DFT results

Ga2 Se2 Te1 [I41md, tetragonal] | DFT-r2SCAN | m_h* (harmonic average over directions): 0.483 mₑ
CS2 (carbon disulfide) [P42/mnm, tetragonal], under an applied pressure of 0.5 GPa | HISS (remark: doubtful) | m_h* (harmonic average over directions): 0.906 mₑ
Cu1 Ga1 O6 Si2 [R3, rhombohedral], (0001)-plane biaxial strain: -2% | rSCAN (remark: doubtful) | m_h* (harmonic average over directions): 5.695 mₑ
β-cristobalite silica [I-42d, tetragonal] | DFT (LDA) (remark: doubtful) | m_h* (harmonic average over directions): 5.234 mₑ
15R-zinc sulfide | DFT-PBEsol | m_h* (harmonic average over directions): 0.388 mₑ; vs experiment: ZnS (phase not stated): hole mass 0.58 m_e
Al2 As1 Ga4 Sb5 [C2, monoclinic], (001)-plane biaxial strain: -0.5% | DFT-r2SCAN | m_h* (harmonic average over directions): 0.146 mₑ | E_strain: 0.524 meV atom⁻¹ | average in-plane normal stress (+ tensile, − compressive): -0.559 GPa
Be2BO3H [R-3c], +1.5% biaxial strain in the (0001) plane | r2SCAN+rVV10 | m_h* (harmonic average over directions): 1.485 mₑ | E_strain: 5.161 meV atom⁻¹ | average in-plane normal stress (+ tensile, − compressive): 6.064 GPa
PbMoO4 (lead molybdate) [I41/a, tetragonal], under an applied pressure of 16 GPa | DFT-PBEsol | m_h* (harmonic average over directions): 0.909 mₑ
LiZrRhGe [F-43m] | DFT-HSE06 (remark: doubtful) | m_h* (harmonic average over directions): 0.829 mₑ
Al4 As3 Cd1 Sb1 Se1 [Pm, monoclinic], under biaxial strain of +2.25% in the (100) plane, other dimensions fixed | DFT-r2SCAN | m_h* (harmonic average over directions): 0.296 mₑ | E_strain: 12.09 meV atom⁻¹ | average in-plane normal stress (+ tensile, − compressive): 3.328 GPa
scheelite zirconium germanate, (001)-plane biaxial strain: -0.5% | DFT-HSE06 (remark: doubtful) | m_h* (harmonic average over directions): 1.416 mₑ
Hf2Sn3S6Se4 [P3m1] | DFT (LDA) | m_h* (harmonic average over directions): 0.291 mₑ
CsH (cesium hydride) [Pm-3m, cubic], (111)-plane biaxial strain: +2% | WC | m_h* (harmonic average over directions): 0.420 mₑ
Mg2GeO4 (magnesium orthogermanate) [Imma, orthorhombic] | DFT-PBEsol (remark: doubtful) | m_h* (harmonic average over directions): 2.384 mₑ
Zn3Al2S5Se [R3] | r2SCAN+rVV10 | m_h* (harmonic average over directions): 1.271 mₑ
Be1 Mg5 Ni1 S8 [Immm, orthorhombic] | DFT-r2SCAN | m_h* (harmonic average over directions): 0.797 mₑ
Al1 Ca2 O6 Ta1 [Fm-3m, cubic], constrained to the Sr2AlTaO6 lattice | HLE17 (remark: doubtful) | m_h* (harmonic average over directions): 1.356 mₑ
In3 O12 Sc3 W1 [R3, rhombohedral] | DFT-PBEsol | m_h* (harmonic average over directions): 1.839 mₑ
GaAl7P2As6 [Pm], +1% biaxial strain in the (100) plane | TASK | m_h* (harmonic average over directions): 0.342 mₑ
TiMoTaO6 [P-31c] | DFT-r2SCAN (remark: doubtful) | m_h* (harmonic average over directions): 2.178 mₑ
Li2 Lu2 Pd2 Si1 Sn1 [R3m, rhombohedral] | DFT-r2SCAN | m_h* (harmonic average over directions): 0.212 mₑ | Hill-averaged shear modulus G_H: 48.56 GPa | Young's modulus (Voigt–Reuss–Hill average): 125.4 GPa | elastic constant C11: 179.2 GPa | elastic constant C12: 68.93 GPa
S2 Se2 Te2 W3 [P3m1, trigonal], under an applied pressure of 1 GPa | r2SCAN+rVV10 | m_h* (harmonic average over directions): 1.021 mₑ
Ba1 Ca1 S4 Sr2 [Cmmm, orthorhombic] | PBEsol+D3 | m_h* (harmonic average over directions): 0.481 mₑ
SiC [P3m1], +2% biaxial strain in the (11-20) plane, other dimensions held | DFT-PBEsol | m_h* (harmonic average over directions): 0.603 mₑ | E_strain: 14.47 meV atom⁻¹ | average in-plane normal stress (+ tensile, − compressive): 10.76 GPa; vs experiment: unstrained SiC (6H, P63mc): hole mass 1 m_e